VWC (space group Pmn21) (-0.8% uniaxial strain along [100]) was studied in GGA-PBEsol, where its cell volume per atom equals 11.5 Å³ per atom.
Mg14SnSb (space group Amm2) (-2.4% biaxial strain in the (001) plane) was studied in GGA-PBEsol, where its largest Sn–ligand distance in the first coordination shell equals 3.318 Å and its ε_⊥ (normal to the (001) plane) equals 1.686 %.
FePtNi2 (space group Fm-3m) was studied in MACE-MPA-0 (machine-learned potential), where its formation energy per atom equals -0.04 eV atom⁻¹.
Experimentally, unstrained TiO2 (anatase, I41/amd) has a hole mass of 0.8 m_e. TiO2 (space group P6222) (+1% biaxial strain in the (10-10) plane) was studied in GLLB-SC (remark: doubtful), where its harmonic mean of the directional hole effective masses equals 2.228 m_e.